rVV10 gives monoclinic MnHf2Se3S3 (Cm, no. 8) (cell parameters taken from Ti2MnSe3S3) a DOS within ~0.2 eV of EF of 0.198 states/eV per atom, a spin polarization ratio near the Fermi energy of -38.33 % and a largest local spin magnetic moment μ_spin of 2.663 μ_B.
HSE12s predicts that hexagonal ZnV4C2As (P-6m2, no. 187) (+1.5% [11-20] uniaxial strain, lateral dimensions fixed) has a DOS within ~0.2 eV of EF of 0.411 states/eV per atom, a ΔE vs. the undeformed cell of 3.115 meV atom⁻¹ and a stress along the uniaxial loading direction (positive for tension) of 5.452 GPa.
LDA+SOC predicts that tetragonal Co4W2Nb (I4mm, no. 107) has a DOS within ~0.2 eV of EF of 1.517 states/eV per atom, a largest local spin magnetic moment μ_spin of 1.381 μ_B and a magnitude of the largest atomic orbital magnetic moment of 0.101 μ_B.
vdW-DF-cx gives tetragonal Ni3Ir2 (I4/mmm, no. 139) a DOS within ~0.2 eV of EF of 1.579 states/eV per atom.
PBEsol predicts that YbPd3B2 (P6/mmm) (remark: doubtful: two programs disagree under PBEsol) has a DOS within ~0.2 eV of EF of 0.336 states/eV per atom.
PBEsol+D3 predicts that tetragonal AlLi3La2Ge4 (P-4m2, no. 115) has a DOS within ~0.2 eV of EF of 0.127 states/eV per atom.
HSE06 predicts that Hf2Zr2Al3 (P6/mmm) (+1% biaxial strain in the (0001) plane) has a DOS within ~0.2 eV of EF of 0.286 states/eV per atom, a ΔE vs. the undeformed cell of 3.596 meV atom⁻¹ and a mean in-plane stress (negative in compression) of 2.580 GPa.
r²SCAN+SOC gives tetragonal Cu2RhIrMo4 (P4/mmm, no. 123) (under biaxial strain of -4.5% in the (001) plane) a DOS within ~0.2 eV of EF of 0.826 states/eV per atom.
HSE03 predicts that rhombohedral ordered ScGa0.5Al1.5 (R-3m, no. 166) has a DOS within ~0.2 eV of EF of 0.470 states/eV per atom, a Voigt–Reuss–Hill shear modulus of 71.57 GPa, a Hill Young's modulus EH of 170.5 GPa, an elastic tensor component C11 of 187.0 GPa, an elastic tensor component C12 of 42.95 GPa and an elastic tensor component C13 of 47.86 GPa.
LDA gives monoclinic PtPd2B2 (C2, no. 5) a DOS within ~0.2 eV of EF of 0.149 states/eV per atom.
BEEF-vdW gives tetragonal ordered ScZr0.5Ti0.5Co2 (P4/mmm, no. 123) (under biaxial strain of +1.2% in the (100) plane) a DOS within ~0.2 eV of EF of 0.498 states/eV per atom, a spin polarization ratio near the Fermi energy of 54.07 % and a largest local spin magnetic moment μ_spin of 0.913 μ_B.
HSE06 gives rhombohedral NiCoZr2Si2 (R-3m, no. 166) a DOS within ~0.2 eV of EF of 0.533 states/eV per atom.